Simulation summary

| formula | system | functional | remark | result |
|---|---|---|---|---|
| reaction MoH(NH2)Cp2* → Mo(NH2)Cp2* + H* on Mo/N-terminated β-Mo2N(001) | - | harmonic transition-state theory on rev-vdW-DF2 | this method missed its lab check on barriers | log10 of the forward rate constant in s⁻¹ (200 °C) 8.5; log10 of the forward rate constant in s⁻¹ (300 °C) 9.3; log10 of the forward rate constant in s⁻¹ (400 °C) 9.9; log10 of the backward rate constant in s⁻¹ (300 °C, per site at unit coverages) 9.7 |
| surface decomposition of TiI3* to TiI2* + I* on the Al termination of Al3Ti(110) | - | harmonic transition-state theory on rev-vdW-DF2 | this method missed its lab check on barriers | log10 of the forward rate constant in s⁻¹ (200 °C) 8.6; log10 of the forward rate constant in s⁻¹ (300 °C) 9.3; log10 of the forward rate constant in s⁻¹ (400 °C) 9.7; log10 of the backward rate constant in s⁻¹ (300 °C, per site at unit coverages) 10.6 |
| the reaction PhEt* + O* → cyclo[C(CHCH3)CHCHCHCHCH]* + OH* on Mo(111) | PhEt: ethylbenzene | harmonic transition-state theory on optB88-vdW//rev-vdW-DF2 | the same calculation in rev-vdW-DF2 missed its lab check on barriers | log10 of the forward rate constant in s⁻¹ (200 °C, per site at unit coverages) 6.3; log10 of the forward rate constant in s⁻¹ (300 °C, per site at unit coverages) 7.5; log10 of the forward rate constant in s⁻¹ (400 °C, per site at unit coverages) 8.3; log10 of the backward rate constant in s⁻¹ (300 °C, per site at unit coverages) 8.4 |
| SiH2F(ads) → SiH2(ads) + F(ads) on hexagonal MoSi2(10-11) (Si termination) | - | harmonic transition-state theory on r²SCAN+rVV10//rev-vdW-DF2 | the same calculation in rev-vdW-DF2 missed its lab check on barriers; the surface itself rearranges; a pose with a barely broken bond is lower; further bonds break past the saddle | log10 of the forward rate constant in s⁻¹ (200 °C) 12.0; log10 of the forward rate constant in s⁻¹ (300 °C) 12.0; log10 of the forward rate constant in s⁻¹ (400 °C) 12.1 |